Computed values

Within RPBE on r²SCAN geometries, interstitial Ta (Ta_i) in hafnium monocarbide (HfC) in Fm-3m (remark: not checked against measurements) is found to have a solution energy of Ta relative to bulk Ta of 9.45 eV. Within RPBE on rescaled r²SCAN geometries, phosphorus trapped by the tantalum vacancy in tantalum monocarbide (TaC) in Fm-3m (Ta vacancy creation plus P insertion beside 3 C, chemical potentials set by P2 gas and pure tantalum) (remark: not checked against measurements) is found to have an E_sol (no ZPE) of 3.73 eV and a dissolution energy with r2SCAN zero-point correction of 3.77 eV. Within HSE06 on r²SCAN geometries, an Ge atom dissolved interstitially in amorphous TiO2 (net charge +2, Fermi energy at midgap, cell average over ground-state sites) (remark: not checked against measurements; a learned potential made the glass) is found to have a solution energy relative to a free Ge atom of -5.38 eV. Within r2SCAN, an Rh atom dissolved interstitially in amorphous Ta2O5 (net charge +1, Fermi energy at midgap, cell average over ground-state sites) (remark: not checked against measurements; a learned potential made the glass) is found to have a solution energy referenced to bulk Rh of 1.38 eV and a solution energy relative to a free Rh atom of -4.03 eV. K substituting for Al (K_Al) in ruthenium aluminide (RuAl) in Pm-3m was studied in optB86b-vdW on r²SCAN geometries (remark: not checked against measurements), where its heat of solution of potassium (references: bulk K and bulk Al) equals 7.52 eV. Y substituting for Ta (Y_Ta) in tantalum mononitride (TaN) in P-62m (lowest-energy inequivalent site) was studied in r2SCAN (remark: not checked against measurements; may not be converged with the cell's size), where its heat of solution of yttrium (references: bulk Y and bulk Ta) equals -0.57 eV. Within PBEsol on rescaled r²SCAN geometries, boron trapped by the carbon vacancy in Ti2CN in I4_1/amd (6-fold Ti-coordinated B, relative to the defect-free host, chemical potentials of α-rhombohedral B and pure C) (remark: not checked against measurements) is found to have an E_sol (no ZPE) of 0.90 eV. Within optB86b-vdW on r²SCAN geometries, Ca substituting for W (Ca_W) in tungsten mononitride (WN) in Pm-3m (chemical-potential range limited by precipitation of the pure elements or by vacancies forming spontaneously, without other compounds as competing phases) (remark: not checked against measurements) is found to have a Ca impurity formation energy in the W-rich limit, referenced to bulk Ca of 2.39 eV and a Ca impurity formation energy in the N-rich limit, referenced to bulk Ca of 1.31 eV. Within rev-vdW-DF2 on r²SCAN+rVV10 geometries, one triplet O2 molecule in amorphous phase of Al2O3 (min.-energy site, 1 cell, d(center–nearest atom) = 2.23 Å in pristine glass, min. contact d(O···O) = 2.41 Å) (remark: not checked against measurements; a learned potential made the glass; the search can miss sites where the gas takes an electron or reacts) is found to have a solution energy E_sol (gas-phase reference, negative = bound) of 0.64 eV. Within r2SCAN, interstitial H in Ti5Si3 in P63/mcm (most stable site, H next to 6 Ti, H taken from H2 gas) (remark: not checked against measurements) is found to have an E_sol (no ZPE) of -0.62 eV and a heat of solution with zero-point correction of -0.62 eV. Within r2SCAN, phosphorus trapped by the carbon vacancy in Ti2AlC in P6_3/mmc (C vacancy creation plus P insertion beside 6 Ti, chemical potentials set by P2 gas and pure carbon) (remark: not checked against measurements) is found to have an E_sol (no ZPE) of 0.21 eV and a heat of solution with zero-point correction of 0.27 eV. Within r²SCAN+rVV10, one Ne atom in amorphous HfAl2O5 (at one cell's lowest site, centred 2.37 Å from the nearest atom of the undisturbed glass, closest contact Ne to O 2.45 Å) (remark: not checked against measurements; a learned potential made the glass) is found to have a solution energy E_sol (gas-phase reference, negative = bound) of 0.48 eV and a solution-energy zero-point correction ΔE_ZPE of 0.04 eV.